Computed values

(10-10) Ca3PdAl3Ge2 surface (space group P-62m), 6.0 Å thick film / HSE06 hybrid DFT (remark: doubtful: it includes the strain energy of another functional's geometry) / surface formation energy 1.18 J/m^2